Computed values

Within LDA, a (100)-oriented surface of Ca4BiTe2I (I4/mmm) (slab thickness = 6.3 Å) is found to have a conduction band minimum below the vacuum level of 3.21 eV. A (100)-oriented surface of cadmium telluride (P42/mnm) (slab thickness = 11.9 Å) was studied in r2SCAN, where its conduction band minimum below the vacuum level equals 3.89 eV. Experiment gives CdTe (F-43m) an electron affinity of 4.2 eV. The (010) surface of YBiO4 (C2/c) (11.0 Å film) was studied in PBEsol, where its conduction band minimum below the vacuum level equals 6.11 eV. A (100)-oriented surface of Na2AgAsS4 (I-4) (slab thickness = 10.5 Å) was studied in r2SCAN+rVV10, where its conduction band minimum below the vacuum level equals 3.93 eV. A free-standing 2D crystal of CaSb2F12 (P-1) (2-layer-thick film) was studied in r2SCAN+rVV10, where its conduction band minimum below the vacuum level equals 5.25 eV. Within LDA, the (010) surface of Zn2SeTe (Cm) (4.1 Å film) is found to have a conduction band minimum below the vacuum level of 3.25 eV. The (001) surface of Sc3Ga2N5 (Immm) (7.7 Å film) was studied in rMS-RPBEl, where its conduction band minimum below the vacuum level equals 2.50 eV. A (100)-cut slab of Ba2OHI (about 12 Å thick, orientation given in the ordered crystal's axes, with calcium in place of the outermost barium) was studied in sX-LDA, where its conduction band minimum below the vacuum level equals 1.94 eV. Within HSE06, a (100)-cut slab of Pb2SnS3 (~8 Å slab cut parallel to {110} of the cubic parent structure, with Zn occupying the outermost Pb sites) is found to have a conduction band minimum below the vacuum level of 3.94 eV. A (11-20)-oriented surface of CaZrNi2Sb2 (R3m) (slab thickness = 8.7 Å) was studied in r2SCAN+rVV10, where its conduction band minimum below the vacuum level equals 3.60 eV. Within HISS, a (001)-oriented surface of LiCaAs (Pnma) (slab thickness = 11.8 Å) is found to have a conduction band minimum below the vacuum level of 1.61 eV. Within HSE06, a (100)-oriented surface of Sr4PbSe5 (I4/m) (slab thickness = 4.9 Å) is found to have a conduction band minimum below the vacuum level of 2.94 eV. A (001)-oriented surface of ordered RbCl0.2I0.8 (Immm) (slab thickness = 12.7 Å) was studied in HSE06, where its conduction band minimum below the vacuum level equals 1.41 eV. A (11-20)-oriented surface of KRuTeO6 (P312) (slab thickness = 10.4 Å) was studied in PBEsol (remark: not the ground state; doubtful), where its conduction band minimum below the vacuum level equals 5.68 eV. The (010) surface of SrTlO2Br (P21/m) (8.7 Å film) was studied in r2SCAN, where its conduction band minimum below the vacuum level equals 3.31 eV. Within HSE06, a free-standing 2D crystal of Mn2NiO8 (P-3) (3-layer-thick film) is found to have a conduction band minimum below the vacuum level of 6.90 eV. Within LDA, a free-standing 2D crystal of MgGeF4 (P1) (layer number N = 1) is found to have a conduction band minimum below the vacuum level of 1.93 eV. The (010) surface of MgHgS2 (Cm) (9.4 Å film) was studied in HSE06 (remark: doubtful: the cell's symmetry or starting geometry may have kept it from a lower structure), where its conduction band minimum below the vacuum level equals 3.99 eV. Within BLYP, the (0001) surface of In2Te3 (R-3c) (10.0 Å film) is found to have a conduction band minimum below the vacuum level of 5.03 eV. A (001)-oriented surface of clinopyroxene SrCoGe2O6 (slab thickness = 10.5 Å) was studied in HSE12, where its conduction band minimum below the vacuum level equals 2.32 eV. Within LDA, a (001)-oriented surface of Ba2Se3 (P-1) (slab thickness = 13.0 Å) is found to have a conduction band minimum below the vacuum level of 2.81 eV. Within PBEsol, a (100)-oriented surface of Rb2MnHgCl6 (Fm-3m) (slab thickness = 14.4 Å) (remark: not the ground state) is found to have a conduction band minimum below the vacuum level of 5.17 eV. Within HSE06, a free-standing 2D crystal of uranyl fluoride is found to have a conduction band minimum below the vacuum level of 5.08 eV. A (11-20) film of Ga3AlPSb3 (about 8 Å thick (on the ordered crystal's own axes), with Bi for the outermost Sb) was studied in HSE06, where its conduction band minimum below the vacuum level equals 3.46 eV. Within PBEsol, a (11-20)-oriented surface of Cd2ZnSSe2 (P3m1) (slab thickness = 4.1 Å) is found to have a conduction band minimum below the vacuum level of 3.74 eV. Within HSE12s, a (110)-oriented surface of HfSnS3Se (Imm2) (slab thickness = 10.4 Å) is found to have a conduction band minimum below the vacuum level of 4.95 eV. Within PBEsol, a (010)-oriented surface of cadmium metastannate (P21/m) (slab thickness = 11.4 Å) is found to have a conduction band minimum below the vacuum level of 5.21 eV. Within EV93, a neutral Se vacancy in a sheet of HfSeHBr (36-atom cell) (remark: doubtful) is found to have a conduction band minimum below the vacuum level of 3.61 eV. Within r2SCAN+SOC, the (11-20) surface of AlBiS2 (R-3m) (10.5 Å film) is found to have a conduction band minimum below the vacuum level of 4.72 eV. Within r2SCAN, a (001)-oriented surface of NaO4I (C2/c) (slab thickness = 8.8 Å) is found to have a conduction band minimum below the vacuum level of 5.77 eV. Within r2SCAN, a (110)-oriented surface of cadmium oxide (I4/mcm) (slab thickness = 10.8 Å) is found to have a conduction band minimum below the vacuum level of 4.49 eV. The (11-20) surface of KLuO2 (R-3m) (5.0 Å film) was studied in HSE06, where its conduction band minimum below the vacuum level equals 1.42 eV.